{"compound": "InGa2AlAs4", "space_group": "Amm2", "system": "-1% uniaxial strain along [100]", "method": "PET-OMat-S (machine-learned potential)", "elastic strain energy [meV atom⁻¹]": 0.699, "σ (uniaxial, tension positive) [GPa]": -0.894}
{"compound": "NaH2N", "space_group": "P-421m", "system": "biaxially strained by -1% in the (001) plane", "method": "rVV10", "elastic strain energy [meV atom⁻¹]": 0.349, "mean in-plane stress σ_∥ (positive = tensile) [GPa]": -0.576}
{"compound": "Sc3AlN4", "space_group": "Pm-3m", "system": "+1.5% biaxial strain in the (001) plane", "method": "PBEsol", "elastic strain energy [meV atom⁻¹]": 6.338, "mean in-plane stress σ_∥ (positive = tensile) [GPa]": 6.439}
{"compound": "NbGaO4", "space_group": "I-4", "system": "+2% [110] uniaxial strain", "method": "WC", "elastic strain energy [meV atom⁻¹]": 0.448, "σ (uniaxial, tension positive) [GPa]": 0.301}
{"compound": "TiGeO4", "space_group": "I-4m2", "system": "biaxially strained by -2% in the (001) plane", "method": "rigid-ion Morse (force field)", "elastic strain energy [meV atom⁻¹]": 9.467, "mean in-plane stress σ_∥ (positive = tensile) [GPa]": -7.037}
{"compound": "ordered Ta0.5Nb0.5Mo4", "space_group": "Cmmm", "system": "biaxially strained by -1% in the (001) plane", "method": "MACE-MPA-0 (machine-learned potential)", "elastic strain energy [meV atom⁻¹]": 4.375, "mean in-plane stress σ_∥ (positive = tensile) [GPa]": -4.423}
{"compound": "GaIn3TeS3", "space_group": "Pm", "system": "(001) in-plane biaxial strain of +1.5%, no out-of-plane cell relaxation", "method": "LDA", "remark": "doubtful: it relaxed to a cell whose proportions differ from the given one's by over 8%", "elastic strain energy [meV atom⁻¹]": 2.445, "mean in-plane stress σ_∥ (positive = tensile) [GPa]": 1.168}
{"compound": "Sn7Ge4Si", "space_group": "P3m1", "system": "biaxially strained by +0.8% in the (0001) plane", "method": "MACE-MPA-0 (machine-learned potential)", "elastic strain energy [meV atom⁻¹]": 0.898, "mean in-plane stress σ_∥ (positive = tensile) [GPa]": 0.596}